Calculated properties

When the (101) face of As2KRh2 in I4/mmm, No. 139 (slab thickness = 11.4 Å) is calculated with MS0, the work function is 4.18 eV.
When the neutral phosphorus vacancy in BaO8P2Th in C2/c, No. 15 (supercell of 48 atoms) is calculated with HSE06, the mean outward shift of the defect site's first shell of neighbours is -0.265 Å and the largest shift of a host atom is 1.199 Å.